DFT results

| crystal | symmetry | case | method | remark | result |
|---|---|---|---|---|---|
| ordered In1.5Al0.5O3 | No. 146 | - | PBEsol | - | K_0 178 GPa |
| AgNO2 | Imm2 | +1.2% uniaxial strain along [100] | rev-vdW-DF2 | - | effective mass of electrons 1.63 m₀ |
| Na2CdSiO4 | C2221 | - | r2SCAN | doubtful | directionally averaged hole effective mass (harmonic mean) 3.217 m₀ |
| potassium sodium nickel fluoride (KNaNiF4) | No. 107 | - | PBEsol | - | lattice constant a 3.942 angstrom; length of lattice vector c 12.37 angstrom; density ρ 3.400 g/cm^3; mean nearest-neighbour distance 2.102 angstrom |
| Sn2Si3C4Ge | R3m | - | rev-vdW-DF2 | - | volume 15 Å³ per atom |
| ZnCdSn4O6 | Cm | +1.5% biaxial strain in the (010) plane | PBE | - | effective mass of electrons 0.81 m₀ |
| manganese iron silicide (Mn5FeSi2) | No. 38 | - | r2SCAN | - | net magnetic moment μ 2.2 μ_B/atom |
| HfWO5 | Pmc21 | - | HSEsol | - | calculated smallest valence-to-conduction band gap at the same k-point 3.688 eV |
| h-BN | P63/mmc | -0.8% uniaxial strain along [1-100] | rev-vdW-DF2 | - | effective mass of electrons 0.52 m₀ |
| cesium scandium indium fluoride (Cs2ScInF6) | No. 225 | - | LDA | doubtful: it includes the strain energy of another functional's geometry | heat of formation -3.3 eV atom⁻¹ |
| ordered InP0.5Sb0.5 | No. 160 | +0.75% [0001] uniaxial strain | r2SCAN | - | lattice constant a 4.394 angstrom; length of lattice vector c 21.87 angstrom; density ρ 5.210 g/cm^3; mean nearest-neighbour distance 2.638 angstrom; min. P–1NN distance 2.566 angstrom; longest P–neighbour distance in the first coordination sphere 2.651 angstrom |
| Ga2Al2PSb3 | No. 6 | ε_biax = +0.75% in the (001) plane | PBEsol | - | longest Ga–neighbour distance in the first coordination sphere 2.703 angstrom; strain perpendicular to the (001) plane -0.473 % |